With rev-vdW-DF2, we obtain for atomic N on the Si-terminated C54-TiSi2(111) surface (axes a < b < c, the most weakly bound atom of an adsorbed layer of 4.4 N atoms/nm² (3 per cell), with the others left on the surface, most stable site) (remark: the clean surface is partly reconstructed) a vibrational frequency of N in the fixed host (lowest of three modes) of 311 cm⁻¹, a vibrational frequency of N in the fixed host (middle of three modes) of 383 cm⁻¹ and a vibrational frequency of N in the fixed host (highest of three modes) of 797 cm⁻¹.
With r2SCAN meta-GGA, we obtain for an extra N atom in amorphous Ru50Ta50 (in one cell, at the most stable site, with nearby atoms Ta 2.09, Ta 2.12, Ta 2.13, Ta 2.15, Ru 2.16, Ru 2.40 Å away) (remark: a learned potential made the glass) a vibrational frequency of N in the fixed host (lowest of three modes) of 370 cm⁻¹, a vibrational frequency of N in the fixed host (middle of three modes) of 500 cm⁻¹ and a vibrational frequency of N in the fixed host (highest of three modes) of 604 cm⁻¹.
With rev-vdW-DF2, we obtain for the transition state for diffusion of N into the Al-terminated θ-CuAl2(001) surface (the most weakly bound atom of an adsorbed layer of 5.5 N atoms/nm² (4 per cell), with the others left on the surface, between its most stable site on the surface and that up to 2.15 Å deep) (remark: the saddle leads to a state with a displaced host atom) a vibrational frequency of N in the fixed host (lower of two modes across the path) of 499 cm⁻¹ and a vibrational frequency of N in the fixed host (higher of two modes across the path) of 674 cm⁻¹.
Calculations on the TS for inward diffusion of N at Al-terminated RuAl(100) (1.4 N atoms/nm², between its most stable site on the surface and that up to 2.15 Å deep) with rev-vdW-DF2 yield a vibrational frequency of N in the fixed host (lower of two modes across the path) of 392 cm⁻¹ and a vibrational frequency of N in the fixed host (higher of two modes across the path) of 717 cm⁻¹.
With rev-vdW-DF2, we obtain for the transition state for diffusion of N into the W(110) surface (the most weakly bound atom of an adsorbed layer of 5.3 N atoms/nm² (3 per cell), with the others left on the surface, between its most stable site on the surface and that up to 2.15 Å deep) a vibrational frequency of N in the fixed host (lower of two modes across the path) of 522 cm⁻¹ and a vibrational frequency of N in the fixed host (higher of two modes across the path) of 763 cm⁻¹.
Calculations on the transition state for diffusion of N into the Si-terminated MnP-type RhSi(011) surface (axes b < a < c, 1.3 N atoms/nm², between its most stable site on the surface and that up to 2.15 Å deep) with rev-vdW-DF2 yield a vibrational frequency of N in the fixed host (lower of two modes across the path) of 424 cm⁻¹ and a vibrational frequency of N in the fixed host (higher of two modes across the path) of 775 cm⁻¹.
Calculations on atomic N on the Si-terminated IrSi(011) surface (axes b < a < c, 1.3 N atoms/nm², most stable site) with rev-vdW-DF2 yield a vibrational frequency of N in the fixed host (lowest of three modes) of 450 cm⁻¹, a vibrational frequency of N in the fixed host (middle of three modes) of 461 cm⁻¹ and a vibrational frequency of N in the fixed host (highest of three modes) of 597 cm⁻¹.
With rev-vdW-DF2, we obtain for Si-terminated tetragonal MoSi2(112) with subsurface interstitial N (1.2 N atoms/nm², most stable site 2.15 to 4.3 Å deep) a vibrational frequency of N in the fixed host (lowest of three modes) of 439 cm⁻¹, a vibrational frequency of N in the fixed host (middle of three modes) of 564 cm⁻¹ and a vibrational frequency of N in the fixed host (highest of three modes) of 749 cm⁻¹.
With r2SCAN meta-GGA, we obtain for an additional N atom in a-TiSi (in one cell, at the highest saddle of the easiest endless path, with nearby atoms Si 1.81, Si 1.89, Ti 2.03, Ti 2.07, Ti 2.24 Å away) (remark: a learned potential made the glass; no mode is imaginary here, as the unstable one also moves the host) a vibrational frequency of N in the fixed host (lowest of three modes) of 209 cm⁻¹, a vibrational frequency of N in the fixed host (middle of three modes) of 434 cm⁻¹ and a vibrational frequency of N in the fixed host (highest of three modes) of 604 cm⁻¹.
With rev-vdW-DF2, we obtain for subsurface interstitial N under the Rh(100) surface (1.7 N atoms/nm², most stable site up to 2.15 Å deep) a vibrational frequency of N in the fixed host (lowest of three modes) of 458 cm⁻¹, a vibrational frequency of N in the fixed host (middle of three modes) of 594 cm⁻¹ and a vibrational frequency of N in the fixed host (highest of three modes) of 610 cm⁻¹.
With rev-vdW-DF2, we obtain for the transition state for diffusion of N into the Al-terminated Al3Ta(110) surface (1.4 N atoms/nm², between its most stable site up to 2.15 Å deep and that 2.15 to 4.3 Å deep) a vibrational frequency of N in the fixed host (lower of two modes across the path) of 387 cm⁻¹ and a vibrational frequency of N in the fixed host (higher of two modes across the path) of 792 cm⁻¹.
With r2SCAN meta-GGA, we obtain for an additional N atom in a-MoN (in one cell, at the most stable site, with nearby atoms Mo 1.92, Mo 1.93, Mo 2.26 Å away) (remark: a most stable site has a host atom moved to another place, and a lower one may have been missed; a learned potential made the glass) a vibrational frequency of N in the fixed host (lowest of three modes) of 306 cm⁻¹, a vibrational frequency of N in the fixed host (middle of three modes) of 527 cm⁻¹ and a vibrational frequency of N in the fixed host (highest of three modes) of 619 cm⁻¹.
With r2SCAN meta-GGA, we obtain for an additional N atom in a-Ta4N5 (in one cell, at the most stable site, with nearby atoms Ta 1.98, Ta 1.99, Ta 2.05, Ta 2.07 Å away) (remark: a learned potential made the glass) a vibrational frequency of N in the fixed host (lowest of three modes) of 507 cm⁻¹, a vibrational frequency of N in the fixed host (middle of three modes) of 644 cm⁻¹ and a vibrational frequency of N in the fixed host (highest of three modes) of 777 cm⁻¹.